Calculated properties

Task: estimate the PBEsol + Boltzmann transport with a constant mean free path result for LaNi₂Sn₂ (space group P4/nmm) (r²SCAN geometry) (remark: not checked against measurements).
Answer: transverse orbital magnetoresistance Δρ/ρ (averaged over three axes, with field times mean free path at 100 T nm) 2.5 %, transverse orbital magnetoresistance Δρ/ρ (averaged over three axes, with field times mean free path at 1000 T nm) 57 %, longitudinal orbital magnetoresistance Δρ/ρ (averaged over three axes, with field times mean free path at 100 T nm) 1.0 % and longitudinal orbital magnetoresistance Δρ/ρ (averaged over three axes, with field times mean free path at 1000 T nm) 14 %

Task: estimate the HSE06 + Boltzmann transport with a constant mean free path result for Y₅Si₃H (space group P6₃/mcm) (r²SCAN geometry) (remark: not checked against measurements; a lower, magnetic state may exist).
Answer: transverse orbital magnetoresistance Δρ/ρ (averaged over three axes, with field times mean free path at 100 T nm) 2.7 %, transverse orbital magnetoresistance Δρ/ρ (averaged over three axes, with field times mean free path at 1000 T nm) 74 %, longitudinal orbital magnetoresistance Δρ/ρ (averaged over three axes, with field times mean free path at 100 T nm) 0.76 % and longitudinal orbital magnetoresistance Δρ/ρ (averaged over three axes, with field times mean free path at 1000 T nm) 17 %

Q: What does HSE06 + Boltzmann transport with a constant mean free path give for half-Heusler ZrNiBi (r²SCAN geometry) (remark: not checked against measurements)?
A: The transverse orbital magnetoresistance Δρ/ρ (averaged over three axes, with field times mean free path at 100 T nm) is 0.39 %, the transverse orbital magnetoresistance Δρ/ρ (averaged over three axes, with field times mean free path at 1000 T nm) is 9.8 %, the longitudinal orbital magnetoresistance Δρ/ρ (averaged over three axes, with field times mean free path at 100 T nm) is 0.32 % and the longitudinal orbital magnetoresistance Δρ/ρ (averaged over three axes, with field times mean free path at 1000 T nm) is 6.1 %.

Task: estimate the PBEsol + Boltzmann transport with a constant mean free path result for antiperovskite La₃AlC (r²SCAN geometry) (remark: not checked against measurements).
Answer: transverse orbital magnetoresistance Δρ/ρ (averaged over three axes, with field times mean free path at 100 T nm) 3.5 %, transverse orbital magnetoresistance Δρ/ρ (averaged over three axes, with field times mean free path at 1000 T nm) 71 %, longitudinal orbital magnetoresistance Δρ/ρ (averaged over three axes, with field times mean free path at 100 T nm) 1.6 % and longitudinal orbital magnetoresistance Δρ/ρ (averaged over three axes, with field times mean free path at 1000 T nm) 18 %

Q: What does r2SCAN + Boltzmann transport with a constant mean free path give for Heusler Pd₂ZrAl (space group Fm-3m) (r²SCAN geometry) (remark: not checked against measurements; the lattice has imaginary phonons at 295 K in one or more functionals)?
A: The transverse orbital magnetoresistance Δρ/ρ (averaged over three axes, with field times mean free path at 100 T nm) is 1.5 %, the transverse orbital magnetoresistance Δρ/ρ (averaged over three axes, with field times mean free path at 1000 T nm) is 43 %, the longitudinal orbital magnetoresistance Δρ/ρ (averaged over three axes, with field times mean free path at 100 T nm) is 0.97 % and the longitudinal orbital magnetoresistance Δρ/ρ (averaged over three axes, with field times mean free path at 1000 T nm) is 15 %.

Task: estimate the r2SCAN + Boltzmann transport with a constant mean free path result for ZrPd (space group Cmcm) (r2SCAN-optimized geometry with lattice parameters a < c < b) (remark: not checked against measurements; the lattice has imaginary phonons at 295 K in one or more functionals).
Answer: transverse orbital magnetoresistance Δρ/ρ (averaged over three axes, with field times mean free path at 100 T nm) 1.1 %, transverse orbital magnetoresistance Δρ/ρ (averaged over three axes, with field times mean free path at 1000 T nm) 34 %, longitudinal orbital magnetoresistance Δρ/ρ (averaged over three axes, with field times mean free path at 100 T nm) 0.56 % and longitudinal orbital magnetoresistance Δρ/ρ (averaged over three axes, with field times mean free path at 1000 T nm) 16 %

Q: What does HSE06 + Boltzmann transport with a constant mean free path give for Al3Ni (space group Pnma) (r2SCAN structure, axes c < a < b) (remark: not checked against measurements)?
A: The transverse orbital magnetoresistance Δρ/ρ (averaged over three axes, with field times mean free path at 100 T nm) is 2.6 %, the transverse orbital magnetoresistance Δρ/ρ (averaged over three axes, with field times mean free path at 1000 T nm) is 57 %, the longitudinal orbital magnetoresistance Δρ/ρ (averaged over three axes, with field times mean free path at 100 T nm) is 1.7 % and the longitudinal orbital magnetoresistance Δρ/ρ (averaged over three axes, with field times mean free path at 1000 T nm) is 26 %.

Task: estimate the r2SCAN + SOC + Boltzmann transport with a constant mean free path result for Y₃PbC (space group Pm-3m) (r²SCAN geometry) (remark: not checked against measurements).
Answer: transverse orbital magnetoresistance Δρ/ρ (averaged over three axes, with field times mean free path at 100 T nm) 0.44 %, transverse orbital magnetoresistance Δρ/ρ (averaged over three axes, with field times mean free path at 1000 T nm) 16 %, longitudinal orbital magnetoresistance Δρ/ρ (averaged over three axes, with field times mean free path at 100 T nm) 0.062 % and longitudinal orbital magnetoresistance Δρ/ρ (averaged over three axes, with field times mean free path at 1000 T nm) 1.5 %

Q: What does HSE06 + Boltzmann transport with a constant mean free path give for CsC₈ (space group P6/mmm) (r²SCAN geometry) (remark: not checked against measurements)?
A: The transverse orbital magnetoresistance Δρ/ρ (averaged over three axes, with field times mean free path at 100 T nm) is 0.56 %, the transverse orbital magnetoresistance Δρ/ρ (averaged over three axes, with field times mean free path at 1000 T nm) is 26 %, the longitudinal orbital magnetoresistance Δρ/ρ (averaged over three axes, with field times mean free path at 100 T nm) is 0.49 % and the longitudinal orbital magnetoresistance Δρ/ρ (averaged over three axes, with field times mean free path at 1000 T nm) is 15 %.

Task: estimate the LAK + Boltzmann transport with a constant mean free path result for Ga (space group Cmce) (r2SCAN-optimized geometry with lattice parameters a < c < b) (remark: not checked against measurements).
Answer: transverse orbital magnetoresistance Δρ/ρ (averaged over three axes, with field times mean free path at 100 T nm) 4.2 %, transverse orbital magnetoresistance Δρ/ρ (averaged over three axes, with field times mean free path at 1000 T nm) 72 %, longitudinal orbital magnetoresistance Δρ/ρ (averaged over three axes, with field times mean free path at 100 T nm) 1.6 % and longitudinal orbital magnetoresistance Δρ/ρ (averaged over three axes, with field times mean free path at 1000 T nm) 28 %

Task: estimate the PBEsol + Boltzmann transport with a constant mean free path result for cubic Laves phase LaPt₂ (r²SCAN geometry) (remark: not checked against measurements).
Answer: transverse orbital magnetoresistance Δρ/ρ (averaged over three axes, with field times mean free path at 100 T nm) 1.8 %, transverse orbital magnetoresistance Δρ/ρ (averaged over three axes, with field times mean free path at 1000 T nm) 67 %, longitudinal orbital magnetoresistance Δρ/ρ (averaged over three axes, with field times mean free path at 100 T nm) 0.62 % and longitudinal orbital magnetoresistance Δρ/ρ (averaged over three axes, with field times mean free path at 1000 T nm) 14 %

Task: estimate the r2SCAN + SOC + Boltzmann transport with a constant mean free path result for Cu₅Sn₂S₇ (space group C2) (r²SCAN geometry, b < c < a setting) (remark: not checked against measurements).
Answer: transverse orbital magnetoresistance Δρ/ρ (averaged over three axes, with field times mean free path at 100 T nm) 1.4 %, transverse orbital magnetoresistance Δρ/ρ (averaged over three axes, with field times mean free path at 1000 T nm) 38 %, longitudinal orbital magnetoresistance Δρ/ρ (averaged over three axes, with field times mean free path at 100 T nm) 0.84 % and longitudinal orbital magnetoresistance Δρ/ρ (averaged over three axes, with field times mean free path at 1000 T nm) 21 %

Q: What does HSE06 + Boltzmann transport with a constant mean free path give for CaPtGa (space group Pnma) (relaxed using the r2SCAN functional, b the shortest axis and c the longest) (remark: not checked against measurements)?
A: The transverse orbital magnetoresistance Δρ/ρ (averaged over three axes, with field times mean free path at 100 T nm) is 4.2 %, the transverse orbital magnetoresistance Δρ/ρ (averaged over three axes, with field times mean free path at 1000 T nm) is 75 %, the longitudinal orbital magnetoresistance Δρ/ρ (averaged over three axes, with field times mean free path at 100 T nm) is 2.1 % and the longitudinal orbital magnetoresistance Δρ/ρ (averaged over three axes, with field times mean free path at 1000 T nm) is 34 %.

Q: What does HSE06 + Boltzmann transport with a constant mean free path give for Ca3Au (space group Pnma) (r2SCAN structure, axes c < a < b) (remark: not checked against measurements)?
A: The transverse orbital magnetoresistance Δρ/ρ (averaged over three axes, with field times mean free path at 100 T nm) is 6.0 %, the transverse orbital magnetoresistance Δρ/ρ (averaged over three axes, with field times mean free path at 1000 T nm) is 120 %, the longitudinal orbital magnetoresistance Δρ/ρ (averaged over three axes, with field times mean free path at 100 T nm) is 3.4 % and the longitudinal orbital magnetoresistance Δρ/ρ (averaged over three axes, with field times mean free path at 1000 T nm) is 40 %.

Task: estimate the r2SCAN + Boltzmann transport with a constant mean free path result for Rh₃InPbS₂ (space group R-3m) (r²SCAN geometry) (remark: not checked against measurements).
Answer: transverse orbital magnetoresistance Δρ/ρ (averaged over three axes, with field times mean free path at 100 T nm) 1.6 %, transverse orbital magnetoresistance Δρ/ρ (averaged over three axes, with field times mean free path at 1000 T nm) 67 %, longitudinal orbital magnetoresistance Δρ/ρ (averaged over three axes, with field times mean free path at 100 T nm) 0.42 % and longitudinal orbital magnetoresistance Δρ/ρ (averaged over three axes, with field times mean free path at 1000 T nm) 7.6 %

Q: What does LAK + Boltzmann transport with a constant mean free path give for Hf3Cu4Ge2 (space group P-62m) (r2SCAN structure) (remark: not checked against measurements)?
A: The transverse orbital magnetoresistance Δρ/ρ (averaged over three axes, with field times mean free path at 100 T nm) is 2.4 %, the transverse orbital magnetoresistance Δρ/ρ (averaged over three axes, with field times mean free path at 1000 T nm) is 58 %, the longitudinal orbital magnetoresistance Δρ/ρ (averaged over three axes, with field times mean free path at 100 T nm) is 0.81 % and the longitudinal orbital magnetoresistance Δρ/ρ (averaged over three axes, with field times mean free path at 1000 T nm) is 13 %.

Q: What does PBEsol + Boltzmann transport with a constant mean free path give for ZrNi2Si2 (space group I4/mmm) (r2SCAN structure) (remark: not checked against measurements)?
A: The transverse orbital magnetoresistance Δρ/ρ (averaged over three axes, with field times mean free path at 100 T nm) is 0.74 %, the transverse orbital magnetoresistance Δρ/ρ (averaged over three axes, with field times mean free path at 1000 T nm) is 25 %, the longitudinal orbital magnetoresistance Δρ/ρ (averaged over three axes, with field times mean free path at 100 T nm) is 0.36 % and the longitudinal orbital magnetoresistance Δρ/ρ (averaged over three axes, with field times mean free path at 1000 T nm) is 16 %.

Q: What does HSE06 + Boltzmann transport with a constant mean free path give for Mg₅Ga₂ (space group Ibam) (r2SCAN-relaxed structure, c < a < b) (remark: not checked against measurements)?
A: The transverse orbital magnetoresistance Δρ/ρ (averaged over three axes, with field times mean free path at 100 T nm) is 3.9 %, the transverse orbital magnetoresistance Δρ/ρ (averaged over three axes, with field times mean free path at 1000 T nm) is 70 %, the longitudinal orbital magnetoresistance Δρ/ρ (averaged over three axes, with field times mean free path at 100 T nm) is 2.0 % and the longitudinal orbital magnetoresistance Δρ/ρ (averaged over three axes, with field times mean free path at 1000 T nm) is 26 %.

Q: What does r2SCAN + Boltzmann transport with a constant mean free path give for LiAg₂Ge (space group Fm-3m) (r²SCAN geometry) (remark: not checked against measurements)?
A: The transverse orbital magnetoresistance Δρ/ρ (averaged over three axes, with field times mean free path at 100 T nm) is 0.45 %, the transverse orbital magnetoresistance Δρ/ρ (averaged over three axes, with field times mean free path at 1000 T nm) is 20 %, the longitudinal orbital magnetoresistance Δρ/ρ (averaged over three axes, with field times mean free path at 100 T nm) is 0.43 % and the longitudinal orbital magnetoresistance Δρ/ρ (averaged over three axes, with field times mean free path at 1000 T nm) is 16 %.

Q: What does r2SCAN + Boltzmann transport with a constant mean free path give for MoAl5 (space group P6322) (r2SCAN structure) (remark: not checked against measurements)?
A: The transverse orbital magnetoresistance Δρ/ρ (averaged over three axes, with field times mean free path at 100 T nm) is 0.68 %, the transverse orbital magnetoresistance Δρ/ρ (averaged over three axes, with field times mean free path at 1000 T nm) is 21 %, the longitudinal orbital magnetoresistance Δρ/ρ (averaged over three axes, with field times mean free path at 100 T nm) is 0.17 % and the longitudinal orbital magnetoresistance Δρ/ρ (averaged over three axes, with field times mean free path at 1000 T nm) is 6.4 %.

Task: estimate the r2SCAN + Boltzmann transport with a constant mean free path result for Ru₇B₃ (space group P6₃mc) (r²SCAN geometry) (remark: not checked against measurements).
Answer: transverse orbital magnetoresistance Δρ/ρ (averaged over three axes, with field times mean free path at 100 T nm) 4.0 %, transverse orbital magnetoresistance Δρ/ρ (averaged over three axes, with field times mean free path at 1000 T nm) 76 %, longitudinal orbital magnetoresistance Δρ/ρ (averaged over three axes, with field times mean free path at 100 T nm) 1.7 % and longitudinal orbital magnetoresistance Δρ/ρ (averaged over three axes, with field times mean free path at 1000 T nm) 23 %

Task: estimate the PBEsol + Boltzmann transport with a constant mean free path result for ZrCuSn (space group Pnma) (r2SCAN structure, axes b < a < c) (remark: not checked against measurements).
Answer: transverse orbital magnetoresistance Δρ/ρ (averaged over three axes, with field times mean free path at 100 T nm) 1.5 %, transverse orbital magnetoresistance Δρ/ρ (averaged over three axes, with field times mean free path at 1000 T nm) 40 %, longitudinal orbital magnetoresistance Δρ/ρ (averaged over three axes, with field times mean free path at 100 T nm) 0.83 % and longitudinal orbital magnetoresistance Δρ/ρ (averaged over three axes, with field times mean free path at 1000 T nm) 22 %

Task: estimate the r2SCAN + SOC + Boltzmann transport with a constant mean free path result for Ca₂Zn₃Sn₆ (space group Cmcm) (r2SCAN-relaxed structure, c < a < b) (remark: not checked against measurements).
Answer: transverse orbital magnetoresistance Δρ/ρ (averaged over three axes, with field times mean free path at 100 T nm) 9.5 %, transverse orbital magnetoresistance Δρ/ρ (averaged over three axes, with field times mean free path at 1000 T nm) 210 %, longitudinal orbital magnetoresistance Δρ/ρ (averaged over three axes, with field times mean free path at 100 T nm) 3.6 % and longitudinal orbital magnetoresistance Δρ/ρ (averaged over three axes, with field times mean free path at 1000 T nm) 46 %

Task: estimate the r2SCAN + Boltzmann transport with a constant mean free path result for Zr₃Cu₄Si₄ (space group Immm) (r²SCAN geometry, a < b < c setting) (remark: not checked against measurements).
Answer: transverse orbital magnetoresistance Δρ/ρ (averaged over three axes, with field times mean free path at 100 T nm) 1.6 %, transverse orbital magnetoresistance Δρ/ρ (averaged over three axes, with field times mean free path at 1000 T nm) 46 %, longitudinal orbital magnetoresistance Δρ/ρ (averaged over three axes, with field times mean free path at 100 T nm) 0.87 % and longitudinal orbital magnetoresistance Δρ/ρ (averaged over three axes, with field times mean free path at 1000 T nm) 18 %